LDA run on ZrIr4Sn6 (001) (I-42m), d_slab = 4.8 Å finished: work function φ = 4.6 eV
HSEsol run on ordered TaW0.5Mo1.5N2 (110) (P4mm), d_slab = 8.5 Å finished: DOS near E_F (about ±0.2 eV) = 0.268 states/eV per atom
HISS run on Ni5Ge3 (P63/mcm), silicon substitutional on germanium, substitution level 1/12 finished: DOS near E_F (about ±0.4 eV) = 0.227 states/eV per atom
PET-OMAD-S (machine-learned potential) run on Ru5RhPt2 (P3m1) finished: Voigt–Reuss–Hill shear modulus = 123.8 GPa, E_VRH = 327.1 GPa, C11 = 526.5 GPa, C12 = 193.5 GPa, C13 = 194.7 GPa, C33 = 512.0 GPa